Sr2MgZn3Sn4 (P-4m2)
functional: r2SCAN
remark: metallic, and in good metals electrons carry most of the heat
Pugh ratio (K/G): 1.81
longitudinal speed of sound: 3.91 km s⁻¹
speed of sound (transverse waves): 2.20 km s⁻¹
Debye-averaged speed of sound: 2.45 km s⁻¹
Debye temp.: 249 K
κph,min: 0.54 W m⁻¹ K⁻¹

Ba2Sb2S5 (Ima2)
functional: r2SCAN+rVV10
energy above the hull (EAH): 104 meV per atom
E_coh per atom: 4.07 eV/atom
mass per unit volume: 4.20 g/cm3
DFT+SOC formation energy: -1.245 eV/atom

Ca3Ni2Ga4 (C2/m)
functional: r2SCAN
mean atomic volume: 20.2 A^3/atom

SrTeS2 (C2/c)
functional: r2SCAN+rVV10
mean atomic volume: 28.1 A^3/atom